Calculated properties

SiC in P63mc, extrinsic stacking fault on (0001) / LDA on r2SCAN geometries (remark: not checked against measurements) / fault energy -42.3 mJ/m²
gaseous Ta(NtBu)(OH)2, name: (tert-butylimido)dihydroxotantalum / ωB97X-D3(BJ) / zero-point energy 4.149 eV
GeAsSe in Pnna, P on Se's site / r2SCAN+rVV10 with HSE06 band edges (remark: this method missed its lab check on levels) / zero phonon line (electron capture at charge 0) 1.19 eV / relaxation energy (electron capture at charge 0) 0.19 eV / mean phonon energy (electron capture at charge 0) 26 meV / lower bound on the Huang Rhys factor (electron capture at charge 0) 7.1 / classical barrier to nonradiative capture (electron capture at charge 0) 1.37 eV / emission width at 300 K (electron capture at charge 0) 0.24 eV
nickel monosilicide (NiSi) in Pnma, (100) facet, MnP-type structure, axes b < a < c, 15.3 Å slab, cut between atomic planes 0.87 Å apart, with Ni outermost on one side and Si on the other, reconstructed in a cell of 5.56 × 6.69 Å, on the side cut with Si outermost, for the Ni atom 1.76 Å below the outermost atom / r2SCAN (remark: r2SCAN probably overstates the clean faces' magnetism) / Bader charge -0.65 e / shortest Ni-Si distance 2.248 Å